Simulation summary

crystal	space group	system	method	volume [Å³/atom]
NbWMoSe₆	P3m1, #156	-	vdW-DF3-opt1	20.6
Nb₈Ag	I4/mmm, #139	-	vdW-DF2	19.3
AuVF6	R-3	+3% uniaxial strain along [0001]	PBEsol	14.2
Fe₄Ni₅	I4/m, #87	at p = 15 GPa	PBEsol	10.2